When TiNb2WCo2 (I4mm) is calculated with r²SCAN+rVV10, the DOS within ~0.4 eV of E$_F$ is 1.040 states/eV per atom.